With HSE06 (relaxed in HSE06), we obtain for H interstitial in amorphous In-Si-O (In:Si = 5:1) (remark: a learned potential made the glass; the activation energy is too high, to judge by measurements on In-Ga-Zn oxides) a standard deviation over samples of the long-range migration barrier from the deepest site (charge +1) of 0.19 eV.